reaction Mo(C6H6)2* → Mo(C6H6)* + C6H6* on Si-terminated tetragonal MoSi2(112) precovered with 1.2 C6H6 per nm², A = 1.65 nm² | harmonic transition-state theory on RPBE//rev-vdW-DF2 (remark: an adsorbed state may be short-lived; the path may rise further; only an estimate, as no saddle converged; may be too fast, as any rise to the separated fragments isn't counted; the reactant is unbound in this method, so this means little) | base-10 logarithm of the forward reaction rate constant in s⁻¹ at 200 °C: 10.2 | base-10 logarithm of the forward reaction rate constant in s⁻¹ at 300 °C: 10.5 | base-10 logarithm of the forward reaction rate constant in s⁻¹ at 400 °C: 10.7
nitrided SiO2 on Si0.75Ge0.25(110) strained to silicon, Si atom (bonded to 2 Si at 2.34 to 2.38 Å and 1 Ge at 2.40 Å; 0.0 Å from the defect's centre; 0.3 Å into the Si0.75Ge0.25 from the interface) at a Si dangling bond (backed by two Si and one Ge) (charge -1; 0.3 Å into the Si0.75Ge0.25 from the interface) in a stack | PBEsol ΔSCF on HSE06 geometries (remark: atoms' shifts narrowly missed their lab check; one small model of the interface; the frozen core made Si's shifts 12% too large in test molecules) | Si 2p XPS chemical shift relative to the average binding energy inside defect-free Si0.75Ge0.25: -1.28 eV | Si 2p binding energy shift due to initial-state effects, relative to the line averaged over the Si0.75Ge0.25 interior before the defect is introduced: -1.35 eV | screening contribution to the Si 2p core-level shift, referenced to the average inside the Si0.75Ge0.25 without the defect: 0.07 eV
V_As near the interface of coherently strained Al0.25Ga0.75As on GaAs(001), z = 7.8 Å into Al0.25Ga0.75As, with z = 0 at interface 2, site surrounded by 1 Al and 3 Ga nearest neighbours | HSE06 (remark: one site in one model; this method missed its lab check) | isotropic Ga-69 hyperfine coupling constant of the atom with the largest spin density, charge state -2: 1447.0 MHz
interstitial H near the interface of pseudomorphic Ge on Si(001), depth 5.8 Å in Ge (interface 1), bonded to 2 Ge in charge state +1 and to 1 Ge in charge state -1 | TASK (remark: one site in one model; a metastable level in HSE06; a charge may be bound only by the small cell; the same calculation in HSE06 missed its lab check) | +1/0 CTL with respect to the VBM of Ge: 0.18 eV
reaction Ru(dmbd)(CO)3* → Ru(CH3C(CH2)C(CH2)CH2)(CO)3* + H* on Ru(10-15), dmbd: 2,3-dimethylbutadiene | optB88-vdW//rev-vdW-DF2 (remark: the same calculation in rev-vdW-DF2 missed its lab check; it probably has a faster way to split) | transition-state energy relative to the gas-phase reactant: -4.12 eV
monoclinic Ga2O3, sulfur on the oxygen site complexed with an oxygen vacancy, 3-fold Ga-coordinated O site (mean distance 1.91 Å) and 3-fold Ga-coordinated O site (mean distance 1.91 Å), total magnetic moment 0 μB for q = +2 and 1 μB for q = +1, metastable configuration for q = +2 | DD-r2SCAN (remark: one charge is never the lowest (negative U); from an extrapolated curve; such values missed their lab check) | structural relaxation energy of the q = +1 state from the atomic positions of the q = +2 state: 1.85 eV
overlayer of Al2O3 on (001)-oriented In0.5Ga0.5As terminated by arsenic atoms, added F atom (bonded to 1 Al at 1.70 Å; 0.9 Å into the amorphous Al2O3 from the interface) at an As dangling bond (backed by one As, one Ga and one In) with added F (charge -2; at the interface) in a stack | PBEsol ΔSCF on HSE06 geometries (remark: atoms' shifts narrowly missed their lab check; one small model of the interface; the alloy is an ordered stand-in; the passivant doesn't stay bonded at the defect; the defect has rebonded away from its first site) | F 1s line position on the binding-energy scale (In0.5Ga0.5As VBM at zero, calibrated to one measured line): 683.53 eV
reactant adduct in the vapor-phase ligand-exchange step AlHCl2 + BH3 → AlH2Cl + BH2Cl, spin-zero state | PBE0-D3(BJ)//ωB97X-D3(BJ) (remark: not checked against measurements) | enthalpy change from the free reactants at 298 K: -166.1 kJ/mol
amorphous In-Zn-O with In:Zn = 5:1, O atom (bonded to 4 In; to 3 In without the defect; 2.89 Å from the defect) at interstitial H (charge -1; as H on metal; nearest metals Zn at 1.8 Å, In at 2.0 Å, In at 3.3 Å, In at 3.3 Å and In at 3.4 Å) | HSE06 on r2SCAN geometries (remark: such values missed their lab check; a learned potential made the glass; usually not the lowest form at this charge) | nuclear quadrupole coupling constant C_Q of ¹⁷O: 3.32 MHz
SrTiO3 glass, reaction Sr-O + H2 → Sr-H + H-O of one molecule with one Sr-O bond, at a representative 2.48 Å Sr–O bond, with the attacked Sr coordinated by 6 O, and the leaving O by 1 Ti and 3 Sr at 99°, 110° and 149° to that bond | rev-vdW-DF2 on r2SCAN+rVV10 geometries (remark: the same calculation in r2SCAN+rVV10 missed its lab check on reaction energies; a learned potential made the glass; other bonds change too; the search is unsure in glasses with a metal; reducing the cations instead may be far more favourable; the attacked bond doesn't fully break) | product-state energy with the free molecule plus empty glass as the zero of energy (negative = more stable): 1.03 eV
reaction of RhF6 with CH3SH to form Rh(CH3S)F5 and HF in the gas phase | ωB97X-D3(BJ) | transition-state entropy at 298 K and 1 bar (relative to the separated reactants, quartet path, step 2 of 2): -126.5 J/(mol K) | zero-point contribution to the transition-state enthalpy (relative to the separated reactants, quartet path, step 2 of 2): 0.9 kJ/mol
CH2NH adsorbed on Al-terminated NiAl(100) | optB88-vdW//rev-vdW-DF2 (remark: the same calculation in rev-vdW-DF2 missed its lab check on binding energies) | G_ads (harmonic), 10 Pa, 200 °C: -1.54 eV | G_ads (harmonic), 10 Pa, 300 °C: -1.27 eV | G_ads (harmonic), 10 Pa, 400 °C: -1.00 eV
reaction Hf(MeCp)N* + H* → HfN* + MeCpH* on Hf/N-terminated HfN(100), MeCpH: 1-methylcyclopentadiene | harmonic transition-state theory on rev-vdW-DF2 (remark: this method missed its lab check on barriers; close to its periodic image, so may depend on the cell's size; the path's real top is probably higher; only an estimate, as no saddle converged) | log10 of the forward reaction rate per site in s⁻¹ at unit coverages and 200 °C: -7.2 | log10 of the forward reaction rate per site in s⁻¹ at unit coverages and 300 °C: -3.8 | log10 of the forward reaction rate per site in s⁻¹ at unit coverages and 400 °C: -1.4 | log10 of the reverse rate constant in s⁻¹ at 300 °C, per site at unit coverages: 8.5
amorphous Ga-Zn-O with Ga:Zn = 1:2, O atom (bonded to 4 Zn; 3.97 Å from the defect) at interstitial H (charge +1; as a hydroxyl; nearest metals Ga at 2.4 Å, Zn at 2.4 Å, Zn at 2.5 Å, Zn at 2.9 Å and Zn at 3.0 Å) | r²SCAN (remark: such values missed their lab check; a learned potential made the glass; includes a lasting rearrangement of the glass; the sign means little, as η is near 1) | nuclear quadrupole coupling constant C_Q of ¹⁷O: -2.31 MHz | quadrupole asymmetry parameter η: 0.99
SiO2 on polar GaN surfaces, O atom (bonded to 1 Si at 1.60 Å and 1 Ga at 1.82 Å with an angle of 126°; 2.5 Å from the defect's centre; 0.9 Å into the amorphous SiO2 from the interface at the Ga face (0001) of GaN) at a Ga dangling bond (backed by three N) with added OH (charge 0; 0.4 Å into the amorphous SiO2 from the interface at the Ga face (0001) of GaN) in a stack | HSE06 ΔSCF (remark: atoms' shifts narrowly missed their lab check; one small model of the interface) | O 1s binding energy shift relative to the average inside the defect-free amorphous SiO2: -1.25 eV
Al(Me-amd)Cl2 surface species on Al/Ir-terminated IrAl(110), Me-amd: N,N'-dimethylacetamidinate | optB88-vdW//rev-vdW-DF2 (remark: the same calculation in rev-vdW-DF2 missed its lab check on binding energies) | G_ads (harmonic), 10 Pa, 300 °C: -0.14 eV | G_ads (harmonic), 10 Pa, 400 °C: 0.19 eV